Computed values

[derived from AMSET without the carriers' screening of phonons (r²SCAN's bands fitted to HSE06's, with spin-orbit coupling), and from the phonons' Boltzmann equation (r²SCAN+rVV10)] AgInTeSe (I212121, no. 24): peak figure of merit with holes at 300 K for the calculated lattice = 0.291
[HSE06 with independent particles, at long wavelengths] YCu3Te3 (yttrium copper telluride) (R-3, no. 148), wavelength: 160: long-wave refractive index by independent particles on HSE06's bands = 3.13, long-wave birefringence by independent particles on HSE06's bands = 0.117
[HSE06] In4AsP3 (Amm2): calculated least direct gap = 1.10 eV
[Boltzmann equation in PBEsol] ZB GaAs, temperature: 300: mean lattice thermal conductivity at 300 K by the Boltzmann equation in PBEsol = 38.04 W/(m K), lattice thermal conductivity in its worst direction at 300 K by the Boltzmann equation in PBEsol = 38.04 W/(m K), ratio of the best direction's lattice thermal conductivity to the worst's at 300 K by the Boltzmann equation in PBEsol = 1.00, mean width of the phonons, as a share of their frequency, at 300 K by the Boltzmann equation in PBEsol = 0.70 %, share of the lattice thermal conductivity that is tunnelling between modes at 300 K by the Boltzmann equation in PBEsol = 0.00 % [measured: thermal conductivity 46 W/(m K) (typical value)]
[r²SCAN+rVV10] AgSbSe2 (R-3m, no. 166): shear modulus = 24 GPa, Young's modulus = 64 GPa
[r2SCAN] Zr3TiZn4 (P4/mmm): energy of formation = -0.29 eV per atom
[r2SCAN] KIrSe2 (potassium iridium selenide) (P-3m1, no. 164): energy of formation = -0.77 eV per atom
[G₀W₀@r²SCAN] Mg3NF3 (Pm-3m, no. 221): calculated least direct gap by G0W0 with spin-orbit coupling = 7.05 eV, calculated excess of the least direct gap over the band gap by G0W0 with spin-orbit coupling = 0.00 eV